Within r2SCAN, TaNbMoSi6 in P3112 is found to have a magnetic moment of 0.0 μB per atom.
Within r²SCAN+U, CuMoO4 in C2/m, No. 12 is found to have a magnetic moment of 0.0 μB per atom.
Au3MoTe3 in Pm, No. 6 was studied in PBEsol, where its magnetic moment equals 0.0 μB per atom.
MgCoB4 in Cmmm was studied in r2SCAN, where its magnetic moment equals 0.0 μB per atom.
CsTi2SbO6 in P21/m, No. 11 was studied in r2SCAN, where its magnetic moment equals 0.0 μB per atom.
Li3Ti2O5 in Immm, No. 71 was studied in r²SCAN+U, where its magnetic moment equals 0.0 μB per atom.
Sr2IrO4 in Pbam was studied in r2SCAN, where its magnetic moment equals 0.0 μB per atom. Experiment gives Sr2IrO4 (I41/acd) a saturation moment per atom of 0.0071 μB (polycrystal, 5 K, weak ferromagnet, moment at 70 kOe, vibrating sample magnetometer).
Within r2SCAN, BaPd in Cmcm, No. 63 is found to have a magnetic moment of 0.0 μB per atom.
LiGe2SbTe4 in R3m, No. 160 was studied in r²SCAN+rVV10, where its magnetic moment equals 0.0 μB per atom.
TlLaTeSe in F-43m, No. 216 was studied in r2SCAN, where its magnetic moment equals 0.0 μB per atom.
Within r2SCAN, HgGaAlGeAs4 in Pc, No. 7 is found to have a magnetic moment of 0.0 μB per atom.
Within r2SCAN, LaHS in P-6m2, No. 187 is found to have a magnetic moment of 0.0 μB per atom.
Within HSE06, Cu2OF2 in C2/c, No. 15 is found to have a magnetic moment of 0.0 μB per atom.
Sc2GaS4 in C2/m, No. 12 was studied in r2SCAN, where its magnetic moment equals 0.0 μB per atom.
Within HSE06, ZrGeO4 in I41/amd, No. 141 is found to have a magnetic moment of 0.0 μB per atom.
Within r2SCAN, CsSrAsO3 in P3, No. 143 is found to have a magnetic moment of 0.0 μB per atom.